Simulation summary

DFT-PBEsol run on AlOTi3 (Cmcm, orthorhombic), (110) slab, 5.8 Å film finished: surface energy σ = 2.24 J m⁻²
DFT-r2SCAN run on MgPdAu6 (Fmmm), (110) surface, 9.3 Å film finished: surface energy σ = 0.96 J m⁻²
AM05 run on Ga2Zr (Cmmm, orthorhombic), (010) slab, 12.8 Å film (remark: doubtful: it includes the strain energy of another functional's geometry) finished: surface energy σ = 1.41 J m⁻²
r2SCAN+SOC run on Ba2In6Sn (P-3m1, trigonal), (11-20) slab, 13.5 Å film (remark: doubtful: it includes the strain energy of another functional's geometry) finished: surface energy σ = 0.51 J m⁻²
DFT-r2SCAN run on Al5SrZn2 (Immm, orthorhombic), (010) slab, 11.0 Å film finished: surface energy σ = 0.90 J m⁻²
PET-OMAD-S (machine-learned potential) run on Ge2TaTi2 (P4/mbm, tetragonal), (100) slab, 10.2 Å film finished: surface energy σ = 2.39 J m⁻²
DFT-r2SCAN run on NiP2W (P6_3/mmc, hexagonal), (10-10) slab, 11.5 Å film finished: surface energy σ = 1.87 J m⁻²
DFT-r2SCAN run on Cs2SrSn2Se4 (C2/m), (010) surface, 4.2 Å film (remark: doubtful: the cells may differ in a second way, such as a distortion that only some of them made, so their differences needn't come from the stated change) finished: surface energy σ = 0.25 J m⁻²
non-SCC DFTB (tight binding) run on pyrite-type N2Si, (001) slab, 6.7 Å film finished: surface energy σ = -0.18 J m⁻²
DFT-PBEsol run on N2PSnZr4 (P-6m2, hexagonal), (11-20) slab, 5.0 Å film finished: surface energy σ = 1.83 J m⁻²
DFT (LDA) run on HgSSe2Zn2 (Cm, monoclinic), (010) slab, 8.0 Å film (remark: doubtful: it includes the strain energy of another functional's geometry) finished: surface energy σ = 0.42 J m⁻²
DFT-HSE06 run on AgCa5 (C2/m, monoclinic), (010) slab, 7.7 Å film (remark: doubtful: it includes the strain energy of another functional's geometry) finished: surface energy σ = 0.54 J m⁻²
rev-vdW-DF2 run on NTiW (I4_1md, tetragonal), (110) slab, 7.4 Å film (remark: doubtful: it includes the strain energy of another functional's geometry) finished: surface energy σ = 3.27 J m⁻²
r2SCAN+SOC run on InLi2Mg (Fm-3m, cubic), (110) slab, 7.0 Å film (remark: doubtful: it includes the strain energy of another functional's geometry) finished: surface energy σ = 0.74 J m⁻²
DFT-r2SCAN run on Co6HfZn5 (Cmmm, orthorhombic), (010) slab, 18.2 Å film (remark: doubtful: it includes the strain energy of another functional's geometry) finished: surface energy σ = 2.04 J m⁻²
DFT-HSE06 run on Ti2NbAl5 (I4/mmm), (100) surface, 9.8 Å film (remark: doubtful: it includes the strain energy of another functional's geometry) finished: surface energy σ = 1.82 J m⁻²
optB88-vdW run on Cl6KLiPd (P312, trigonal), (11-20) slab, 9.4 Å film (remark: doubtful: it includes the strain energy of another functional's geometry) finished: surface energy σ = 0.45 J m⁻²
DFT-r2SCAN run on FeIrPt6 (I4/mmm, tetragonal), (100) slab, 5.8 Å film finished: surface energy σ = 2.35 J m⁻²
HSE12s run on ordered AlP0.4Sb0.6 (I-4m2, tetragonal), (100) slab, 4.2 Å film (remark: doubtful: it includes the strain energy of another functional's geometry) finished: surface energy σ = 0.58 J m⁻²
PET-OMAD-S (machine-learned potential) run on AuAg5 (P4/mmm), (110) surface, 8.2 Å film finished: surface energy σ = 1.17 J m⁻²
DFT-r2SCAN run on HfPdRhSn (F-43m, cubic), (110) slab, 9.2 Å film finished: surface energy σ = 1.36 J m⁻²
r2SCAN+D3(BJ) run on Be2MgS5Zn2 (R3m, rhombohedral), (11-20) slab, 5.5 Å film (remark: doubtful: it includes the strain energy of another functional's geometry) finished: surface energy σ = 0.69 J m⁻²
GAM run on Al2Pt3Sc (P6_3/mmc, hexagonal), (10-10) slab, 7.4 Å film (remark: doubtful: it includes the strain energy of another functional's geometry) finished: surface energy σ = 1.98 J m⁻²
DFT-PBEsol run on LaNiO3 (C2/c, monoclinic), (010) slab, 5.4 Å film finished: surface energy σ = 1.10 J m⁻²